Computed values

1. MgAg4P2 (P4_2/mnm): PET-OMAD-S (machine-learned potential) (remark: without LO-TO splitting) highest-frequency Γ mode without LO–TO splitting 375 cm-1
2. BaMgTl3 (I-4m2): MACE-MPA-0 (machine-learned potential) (remark: without LO-TO splitting) highest-frequency Γ mode without LO–TO splitting 143 cm-1
3. Cd2MgS2Te (Imm2): PBEsol (remark: without LO-TO splitting) highest-frequency Γ mode without LO–TO splitting 323 cm-1
4. FeGaSi (F-43m), on the lattice of FeGaGe: HSE06 (remark: doubtful: the cells may be in different spin or electronic states, so their differences needn't come from the stated change; without LO-TO splitting) highest-frequency Γ mode without LO–TO splitting 304 cm-1